Simulation summary

Q: What does r2SCAN give for BaZn(SeO<sub>3</sub>)<sub>2</sub> [P2<sub>1</sub>/c]?
A: The average Bader charge of Ba is 1.70 e, the average Bader charge of Zn is 1.36 e, the average Bader charge of Se is 2.03 e and the average Bader charge of O is -1.19 e.